## 4H-SiC in P63mc, pair made of substitutional oxygen on the carbon site and the hydrogen interstitial, on the quasi-cubic site of C, net spin 0 μB at charge +1 and 1 μB at charge 0, in a metastable form at charge +1
DD-r2SCAN results
remark: such values missed their lab check
luminescence band width at 0 K for capture of a hole by the defect with charge 0: 0.39 eV

## β-Si3N4 in P63/m, C on Si's site next to C on Si's site, net spin 1 μB at charge -1 and 0 μB at charge -2, in a metastable form at charge -2
DD-r2SCAN results
remark: one charge is never the lowest (negative U); such values missed their lab check
FWHM at 0 K of the luminescence from electron capture by a centre of charge -1: 0.50 eV
luminescence band width at 0 K for capture of a hole by the defect with charge -2: 0.76 eV

## beta-Ga2O3 in C2/m, pair made of substitutional tin on the gallium site and a vacant oxygen site, on the Ga site with 4 O neighbours at a mean 1.84 Å and the O site with 3 Ga neighbours at a mean 1.91 Å, net spin 1 μB at charge +2 and 0 μB at charge +1, in a metastable form at charge +2
DD-r2SCAN results
remark: one charge is never the lowest (negative U); the pair isn't bound at some charges; the host also self-traps holes; such values missed their lab check
luminescence band width at 0 K for capture of a hole by the defect with charge +1: 0.47 eV

## wurtzite AlN, nitrogen self-interstitial, net spin 1 μB at charge -2 and 0 μB at charge -3
HSE06 results
remark: one charge is never the lowest (negative U); such values missed their lab check
luminescence band width at 0 K for capture of a hole by the defect with charge -3: 0.63 eV

## diamond cubic Si, pair made of carbon at a substitutional site and antimony at a substitutional site, net spin 1 μB at charge 0 and 0 μB at charge -1
HISS results
remark: such values missed their lab check
luminescence band width at 0 K for capture of a hole by the defect with charge -1: 0.19 eV

## ZB InP, substitutional tungsten on the indium site, net spin 2 μB at charge +1 and 1 μB at charge 0
HSE06 results
remark: such values missed their lab check
luminescence band width at 0 K for capture of a hole by the defect with charge 0: 0.11 eV

## rhombohedral LaAlO3 in R-3c, Bi on Al's site, net spin 0 μB at charge +2 and 1 μB at charge +1
DD-r2SCAN results
remark: one charge is never the lowest (negative U); such values missed their lab check
FWHM at 0 K of the luminescence from electron capture by a centre of charge +2: 0.77 eV
luminescence band width at 0 K for capture of a hole by the defect with charge +1: 0.67 eV

## hexagonal La2O3 in P-3m1, N on O's site, net spin 1 μB at charge +2 and 0 μB at charge +1
r2SCAN results
remark: one charge is never the lowest (negative U); such values missed their lab check
FWHM at 0 K of the luminescence from electron capture by a centre of charge +2: 0.47 eV

## diamond-cubic Ge in Fd-3m, silicon-vacancy complex, net spin 1 μB at charge -1 and 2 μB at charge -2
HSE06 results
remark: the spin is unsure; the pair isn't bound at some charges; such values missed their lab check
FWHM at 0 K of the luminescence from electron capture by a centre of charge -1: 0.08 eV

## monoclinic HfO2 in P21/c, pair made of substitutional carbon on the oxygen site and a vacant oxygen site, on the O site with 4 Hf neighbours at a mean 2.20 Å and the O site with 3 Hf neighbours at a mean 2.08 Å, net spin 1 μB at charge +3 and 0 μB at charge +2, in a metastable form at charge +3
HISS results
remark: it has rearranged away from the named sites; one charge is never the lowest (negative U); the host also self-traps holes; such values missed their lab check
luminescence band width at 0 K for capture of a hole by the defect with charge +2: 0.49 eV

## cubic BN, substitutional nickel on the boron site, net spin 2 μB at charge -1 and 1 μB at charge -2
r2SCAN results
remark: such values missed their lab check
luminescence band width at 0 K for capture of a hole by the defect with charge -2: 0.50 eV

## ordered Hf0.5Zr0.5O2 in Pc, nitrogen interstitial, net spin 1 μB at charge -2 and 0 μB at charge -3
HISS results
remark: one charge is never the lowest (negative U); the same atoms are lower as another defect; the host also self-traps holes; such values missed their lab check
luminescence band width at 0 K for capture of a hole by the defect with charge -3: 0.56 eV